Computed values

According to a collision-limit estimate on ωB97M-V//PBE0-D3(BJ), the gas-phase reaction Hf(NH2)(OMe)3 → Hf(OMe)3 + NH2 (remark: not checked against measurements) has a log10 of the upper-bound first-order rate constant (s⁻¹) in the high-pressure limit at 200 °C of -28.5, a log10 of the upper-bound first-order rate constant (s⁻¹) in the high-pressure limit at 300 °C of -20.2 and a log10 of the upper-bound first-order rate constant (s⁻¹) in the high-pressure limit at 400 °C of -14.4. At the a collision-limit estimate on ωB97M(2)//PBE0-D3(BJ) level, the gas-phase reaction AlMe2(CH2tBu) → AlMe2 + CH2tBu (remark: not checked against measurements) shows a log10 of the upper-bound first-order rate constant (s⁻¹) in the high-pressure limit at 200 °C of -17.5, a log10 of the upper-bound first-order rate constant (s⁻¹) in the high-pressure limit at 300 °C of -11.0 and a log10 of the upper-bound first-order rate constant (s⁻¹) in the high-pressure limit at 400 °C of -6.4. According to a collision-limit estimate on PBE0-D3(BJ), the gas-phase reaction SnH3(vinyl) → SnH3 + vinyl (remark: not checked against measurements) has a log10 of the upper-bound first-order rate constant (s⁻¹) in the high-pressure limit at 200 °C of -15.4, a log10 of the upper-bound first-order rate constant (s⁻¹) in the high-pressure limit at 300 °C of -9.6 and a log10 of the upper-bound first-order rate constant (s⁻¹) in the high-pressure limit at 400 °C of -5.4. According to a collision-limit estimate on ωB97M-V//PBE0-D3(BJ), the gas-phase reaction CdMe2 → CdMe + Me (remark: not checked against measurements; may be wrong, to judge by measurements) has a log10 of the upper-bound first-order rate constant (s⁻¹) in the high-pressure limit at 200 °C of -11.7, a log10 of the upper-bound first-order rate constant (s⁻¹) in the high-pressure limit at 300 °C of -6.5 and a log10 of the upper-bound first-order rate constant (s⁻¹) in the high-pressure limit at 400 °C of -2.8. According to a collision-limit estimate on CCSD(T)//PBE0-D3(BJ), the gas-phase reaction GeH2(py) → GeH2 + pyridine (py: pyridine) (remark: not checked against measurements) has a log10 of the upper-bound first-order rate constant (s⁻¹) in the high-pressure limit at 200 °C of 5.5, a log10 of the upper-bound first-order rate constant (s⁻¹) in the high-pressure limit at 300 °C of 7.5 and a log10 of the upper-bound first-order rate constant (s⁻¹) in the high-pressure limit at 400 °C of 8.9. According to a collision-limit estimate on r2SCAN-D4//PBE0-D3(BJ), the gas-phase reaction InCl2(OSiH3) → InCl2 + OSiH3 (remark: not checked against measurements) has a log10 of the upper-bound first-order rate constant (s⁻¹) in the high-pressure limit at 200 °C of -18.4, a log10 of the upper-bound first-order rate constant (s⁻¹) in the high-pressure limit at 300 °C of -11.9 and a log10 of the upper-bound first-order rate constant (s⁻¹) in the high-pressure limit at 400 °C of -7.3. According to a collision-limit estimate on CCSD(T)//PBE0-D3(BJ), the gas-phase reaction SiH3(OH) → SiH3 + OH (remark: not checked against measurements) has a log10 of the upper-bound first-order rate constant (s⁻¹) in the high-pressure limit at 200 °C of -38.9, a log10 of the upper-bound first-order rate constant (s⁻¹) in the high-pressure limit at 300 °C of -29.1 and a log10 of the upper-bound first-order rate constant (s⁻¹) in the high-pressure limit at 400 °C of -22.2. At the a collision-limit estimate on ωB97M(2)//PBE0-D3(BJ) level, the gas-phase reaction Li(acnac) → Li + acnac (acnac: 4-methylamino-3-penten-2-onato) (remark: not checked against measurements) shows a log10 of the upper-bound first-order rate constant (s⁻¹) in the high-pressure limit at 200 °C of -30.3, a log10 of the upper-bound first-order rate constant (s⁻¹) in the high-pressure limit at 300 °C of -22.1 and a log10 of the upper-bound first-order rate constant (s⁻¹) in the high-pressure limit at 400 °C of -16.3. At the a collision-limit estimate on PBE0-D3(BJ) level, the gas-phase reaction CoCp(CO)(thf) → CoCp(CO) + THF (thf: tetrahydrofuran) (remark: not checked against measurements; a ground state's spin is unsure; at the collision or kT/h limit) shows a log10 of the upper-bound first-order rate constant (s⁻¹) in the high-pressure limit at 200 °C of 13.0. At the a collision-limit estimate on PBE0-D3(BJ) level, the gas-phase reaction [W(OH)5]2 → 2 W(OH)5 (remark: not checked against measurements; a ground state's spin is unsure) shows a log10 of the upper-bound first-order rate constant (s⁻¹) in the high-pressure limit at 200 °C of 10.3 and a log10 of the upper-bound first-order rate constant (s⁻¹) in the high-pressure limit at 300 °C of 12.1. According to a collision-limit estimate on ωB97M(2)//PBE0-D3(BJ), the gas-phase reaction ZrCl3(OtBu) → ZrCl2(OtBu) + Cl (remark: not checked against measurements) has a log10 of the upper-bound first-order rate constant (s⁻¹) in the high-pressure limit at 200 °C of -36.3, a log10 of the upper-bound first-order rate constant (s⁻¹) in the high-pressure limit at 300 °C of -26.9 and a log10 of the upper-bound first-order rate constant (s⁻¹) in the high-pressure limit at 400 °C of -20.4. According to a collision-limit estimate on CCSD(T)//PBE0-D3(BJ), the gas-phase reaction TaO(OMe)3 → TaO(OMe)2 + OMe (remark: not checked against measurements) has a log10 of the upper-bound first-order rate constant (s⁻¹) in the high-pressure limit at 200 °C of -33.7, a log10 of the upper-bound first-order rate constant (s⁻¹) in the high-pressure limit at 300 °C of -24.4 and a log10 of the upper-bound first-order rate constant (s⁻¹) in the high-pressure limit at 400 °C of -17.8. According to a collision-limit estimate on ωB97M(2)//PBE0-D3(BJ), the gas-phase reaction PbF2 → PbF + F (remark: not checked against measurements; spin-orbit coupling is treated only roughly) has a log10 of the upper-bound first-order rate constant (s⁻¹) in the high-pressure limit at 200 °C of -31.4, a log10 of the upper-bound first-order rate constant (s⁻¹) in the high-pressure limit at 300 °C of -23.1 and a log10 of the upper-bound first-order rate constant (s⁻¹) in the high-pressure limit at 400 °C of -17.3. At the a collision-limit estimate on PBE0-D3(BJ) level, the gas-phase reaction SiCl3(OSiH3) → SiCl3 + OSiH3 (remark: not checked against measurements) shows a log10 of the upper-bound first-order rate constant (s⁻¹) in the high-pressure limit at 200 °C of -39.9, a log10 of the upper-bound first-order rate constant (s⁻¹) in the high-pressure limit at 300 °C of -29.6 and a log10 of the upper-bound first-order rate constant (s⁻¹) in the high-pressure limit at 400 °C of -22.4. At the a collision-limit estimate on ωB97M(2)//PBE0-D3(BJ) level, the gas-phase reaction WOF4(NH2Me) → WOF4 + MeNH2 (remark: not checked against measurements) shows a log10 of the upper-bound first-order rate constant (s⁻¹) in the high-pressure limit at 200 °C of 4.7, a log10 of the upper-bound first-order rate constant (s⁻¹) in the high-pressure limit at 300 °C of 6.9 and a log10 of the upper-bound first-order rate constant (s⁻¹) in the high-pressure limit at 400 °C of 8.5. At the a collision-limit estimate on PBE0-D3(BJ) level, the gas-phase reaction BMeCl2 → BMeCl + Cl (remark: not checked against measurements) shows a log10 of the upper-bound first-order rate constant (s⁻¹) in the high-pressure limit at 200 °C of -37.7, a log10 of the upper-bound first-order rate constant (s⁻¹) in the high-pressure limit at 300 °C of -28.0 and a log10 of the upper-bound first-order rate constant (s⁻¹) in the high-pressure limit at 400 °C of -21.3. According to a collision-limit estimate on PBE0-D3(BJ), the gas-phase reaction Zn(acac)2(py) → Zn(acac)2 + pyridine (acac: acetylacetonato, py: pyridine) (remark: not checked against measurements; at the collision or kT/h limit) has a log10 of the upper-bound first-order rate constant (s⁻¹) in the high-pressure limit at 200 °C of 13.0. According to a collision-limit estimate on ωB97M-V//PBE0-D3(BJ), the gas-phase reaction NI3 → NI2 + I (remark: not checked against measurements) has a log10 of the upper-bound first-order rate constant (s⁻¹) in the high-pressure limit at 200 °C of 6.9, a log10 of the upper-bound first-order rate constant (s⁻¹) in the high-pressure limit at 300 °C of 8.6 and a log10 of the upper-bound first-order rate constant (s⁻¹) in the high-pressure limit at 400 °C of 9.8. According to a collision-limit estimate on r2SCAN-D4//PBE0-D3(BJ), the gas-phase reaction TiCl3(Me-amd) → TiCl2(Me-amd) + Cl (Me-amd: N,N'-dimethylacetamidinato) (remark: not checked against measurements) has a log10 of the upper-bound first-order rate constant (s⁻¹) in the high-pressure limit at 200 °C of -22.9, a log10 of the upper-bound first-order rate constant (s⁻¹) in the high-pressure limit at 300 °C of -16.0 and a log10 of the upper-bound first-order rate constant (s⁻¹) in the high-pressure limit at 400 °C of -11.1. At the a collision-limit estimate on ωB97M-V//PBE0-D3(BJ) level, the gas-phase reaction GeH3I → GeH3 + I (remark: not checked against measurements) shows a log10 of the upper-bound first-order rate constant (s⁻¹) in the high-pressure limit at 200 °C of -12.7, a log10 of the upper-bound first-order rate constant (s⁻¹) in the high-pressure limit at 300 °C of -7.7 and a log10 of the upper-bound first-order rate constant (s⁻¹) in the high-pressure limit at 400 °C of -4.1. At the a collision-limit estimate on ωB97M(2)//PBE0-D3(BJ) level, the gas-phase reaction HfF3Cl → HfF2Cl + F (remark: not checked against measurements) shows a log10 of the upper-bound first-order rate constant (s⁻¹) in the high-pressure limit at 200 °C of -55.2, a log10 of the upper-bound first-order rate constant (s⁻¹) in the high-pressure limit at 300 °C of -42.6 and a log10 of the upper-bound first-order rate constant (s⁻¹) in the high-pressure limit at 400 °C of -33.7. According to a collision-limit estimate on ωB97M-V//PBE0-D3(BJ), the gas-phase reaction [In(OtBu)]2 → 2 In(OtBu) (remark: not checked against measurements) has a log10 of the upper-bound first-order rate constant (s⁻¹) in the high-pressure limit at 200 °C of 3.3, a log10 of the upper-bound first-order rate constant (s⁻¹) in the high-pressure limit at 300 °C of 6.2 and a log10 of the upper-bound first-order rate constant (s⁻¹) in the high-pressure limit at 400 °C of 8.2. According to a collision-limit estimate on PBE0-D3(BJ), the gas-phase reaction IrCp(CO)(thf) → IrCp(CO) + THF (thf: tetrahydrofuran) (remark: not checked against measurements; a ground state's spin is unsure) has a log10 of the upper-bound first-order rate constant (s⁻¹) in the high-pressure limit at 200 °C of 8.7, a log10 of the upper-bound first-order rate constant (s⁻¹) in the high-pressure limit at 300 °C of 10.6 and a log10 of the upper-bound first-order rate constant (s⁻¹) in the high-pressure limit at 400 °C of 11.9. At the a collision-limit estimate on ωB97M-V//PBE0-D3(BJ) level, the gas-phase reaction [ZnEtCl]2 → 2 ZnEtCl (remark: not checked against measurements) shows a log10 of the upper-bound first-order rate constant (s⁻¹) in the high-pressure limit at 200 °C of 10.4, a log10 of the upper-bound first-order rate constant (s⁻¹) in the high-pressure limit at 300 °C of 11.8 and a log10 of the upper-bound first-order rate constant (s⁻¹) in the high-pressure limit at 400 °C of 12.7.